hydroxylated monoclinic HfO2(-111), with 2.3 terminal OH and 2.3 bridging OH per nm², surface Hf atom (bonded to 6 O, and to O of the adsorbate; 1.6 Å below the adsorbate-free surface's top heavy atom; one of 3 alike) beside intact adsorbed W(CO)6, coverage 0.76 per nm²
functional: PBEsol ΔSCF on r2SCAN+rVV10 geometries
remark: its lab check passed, but had no case like this; a bond of the surface opens; less sure for a transition metal in a compound
Hf 4f7/2 core-level shift with respect to the substrate line: 0.07 eV